First-principles data

NiRuSi4 in P4/mmm, #123
functional: r²SCAN
D(E) averaged from about 0.4 eV below to about 0.4 eV above EF: 0.298 states/eV per atom

N-melilite (Y2Si3N4O3), (100) face, d_slab = 3.8 Å
functional: r²SCAN
valence band maximum below the vacuum level: 5.19 eV

zinc-blende AlP in F-43m, #216, (110) face, d_slab = 9.7 Å
functional: r²SCAN
CBM depth below vacuum: 4.58 eV

CoAuInBi in Pmn21
functional: PET-OMat-S (machine-learned potential)
remark: doubtful: it relaxed to a cell whose proportions differ from the given one's by over 8%
minimum optical phonon frequency ω_min at the Γ point (imaginary modes negative): 41.32 1/cm

Ga3As2Sb in Imm2, (100) surface, 6.2 Å film
functional: GGA-PBE
CBM depth below vacuum: 4.58 eV

AuLiGa in F-43m
functional: GGA-PBEsol
D(E) averaged from about 0.2 eV below to about 0.2 eV above EF: 0.428 states/eV per atom
average band velocity magnitude at EF: 8.776 10⁵ m/s

InTe in Fm-3m, #225, (001) face, d_slab = 12.6 Å
functional: GGA-PBE
D(E) averaged from about 0.2 eV below to about 0.2 eV above EF: 0.428 states/eV per atom

anosovite-type Ta3N5
functional: PBE0@PBE
calculated lowest direct bandgap: 3.221 eV

HfSi2N4 in I-42d, #122
functional: PW91
remark: doubtful: it includes the strain energy of another functional's geometry
formation enthalpy: -1.17 eV/atom

Bi3Te2Se in P3m1, #156, neutral bismuth vacancy (site 3 of 6), supercell size: 36 atoms, reference: pure elements
functional: PBEsol+D3
remark: doubtful: it includes the strain energy of another functional's geometry
defect formation energy: 2.31 eV

In3Al3P3SbAs2 in Pm, #6
functional: GGA-PBE
longitudinal sound velocity vl (polycrystalline): 4.887 km/s
polycrystalline transverse sound velocity: 2.753 km/s
θD from the mean sound velocity: 308.8 K

InGaZnO4 in R3m, #160, (11-20) face, d_slab = 6.7 Å
functional: PBE+D3
CBM depth below vacuum: 4.74 eV

Ga2PAs in P3m1, (11-20) surface, 3.9 Å film
functional: PBEsol+D3(BJ)
CBM depth below vacuum: 3.70 eV

ordered Ta0.5Nb0.5B in Amm2, #38
functional: GGA-PBEsol
bulk modulus K: 293 GPa

Ga2Al3 in Immm
functional: GGA-PBEsol
D(E) averaged from about 0.2 eV below to about 0.2 eV above EF: 0.390 states/eV per atom

VN in F-43m, #216, (110) face, d_slab = 10.8 Å
functional: r²SCAN+rVV10
calculated band gap Eg: 0.00 eV
experiment: bulk VN (NaCl type, Fm-3m): band gap 0 eV (a metal, no gap)